First-principles data

a-SiO2 with 1.4 free OH/nm², one impact of a neutral 35 eV Ar atom, perpendicular impact, aimed 0.34 Å laterally from an O atom 0.6 Å beneath the top and 1.46 Å from a Si atom 1.2 Å beneath the top, 0 K slab, at the instant of greatest force on the projectile by r²SCAN molecular dynamics (remark: one trajectory, not a mean; a learned potential made the glass) -> force on the incident particle 31.3 eV/Å, distance between the projectile and the nearest O atom 1.55 Å, signed depth of the projectile from the uppermost host atom (positive downward) -0.61 Å
clean MgO(100) surface, one impact of a neutral 35 eV Ar atom, incident along the normal, aimed at a point 0.1 Å from the middle of the widest gap between the top atoms, on a line that passes 1.40 Å from O at the top and 1.45 Å from Mg at the top, slab at 0 K, at the moment of the greatest force on the projectile by r²SCAN molecular dynamics (remark: one trajectory, not a mean) -> force on the incident particle 26.7 eV/Å, distance between the projectile and the nearest Mg atom 1.75 Å, signed depth of the projectile from the uppermost host atom (positive downward) -0.80 Å
β-Si3N4(0001), 6.0 nm⁻² NH2 + 6.0 nm⁻² NH, + 2.7 nm⁻² HCl, one impact of a neutral 25 eV Ar atom, incident along the normal, aimed at a point 0.1 Å from the highest Si atom, on a line that passes 1.66 Å from H 4.3 Å above the top and 1.73 Å from N 3.3 Å above the top, slab at 0 K, at the moment of the greatest force on the projectile by r²SCAN molecular dynamics (remark: one trajectory, not a mean) -> force on the incident particle 15.9 eV/Å, distance between the projectile and the nearest H atom 1.78 Å, signed depth of the projectile from the uppermost host atom (positive downward) -1.56 Å